Calculated properties

| compound | system | method | remark | result |
|---|---|---|---|---|
| H_i near the SiO2/Si0.75Ge0.25(110) interface, Si0.75Ge0.25 strained to Si | in the Si0.75Ge0.25, 9.4 Å from interface 2, relaxed at charge +1 with bonds to 1 Ge + 1 Si and at charge -1 with bonds to 1 Si | HSE06 | one site in one model; a metastable level; includes a wider rearrangement of the stack; its depth differs with its charge; this method missed its lab check; includes rebonding | vertical transition level relative to the valence band maximum of Si0.75Ge0.25, q = -1 → 0 0.01 eV; lattice relaxation energy following the vertical -1 → 0 transition 0.30 eV; ΔQ (0/-1) 23.9 amu^½ Å |
| Si vacancy near the pseudomorphic Si/Si0.75Ge0.25(001) interface | depth 2.1 Å in Si0.75Ge0.25 from interface 1, 4 Si nearest neighbours | HSE06 | one site in one model; a nearby site is lower; a lower state of another sort isn't counted; this method missed its lab check | vertical transition level relative to the valence band maximum of Si0.75Ge0.25, q = 0 → -1 0.67 eV; lattice relaxation energy following the vertical 0 → -1 transition 0.20 eV; vertical transition level relative to the valence band maximum of Si0.75Ge0.25, q = -1 → 0 0.37 eV; lattice relaxation energy following the vertical -1 → 0 transition 0.11 eV; ΔQ (0/-1) 3.4 amu^½ Å |
| interstitially incorporated O close to where the HfO2/SiO2 stack meets a strained Si0.75Ge0.25(001) layer pseudomorphic to Si | 0.0 Å into the Si0.75Ge0.25 from interface 1, the upper (001) face of Si0.75Ge0.25 against SiO2, bonded to 2 Si at charge 0, bonded to 2 Si at charge -2 | HSE06 | one site in one model; one charge is only metastable; its rebonding leaves an atom further out short of a bond; the defect moves or rebonds away from this site; not converged with the cell's size; this method missed its lab check; includes rebonding | vertical transition level relative to the valence band maximum of Si0.75Ge0.25, q = -1 → 0 0.44 eV; lattice relaxation energy following the vertical -1 → 0 transition 2.57 eV; ΔQ (0/-1) 14.7 amu^½ Å |